{"formula": "BiBr9Cs3Sb", "sg": "P3m1, trigonal", "xc": "GGA-PBEsol", "incompressibility [GPa]": 12}
{"formula": "MoNW", "sg": "I4_1md, tetragonal", "case": "(110) facet, film thickness 6.0 Å", "xc": "GGA-PBEsol", "mean nearest-neighbour distance [Å]": 1.995, "film thickness (nucleus to nucleus) [Å]": 4.872, "minimum atomic pair distance r_min [Å]": 1.913}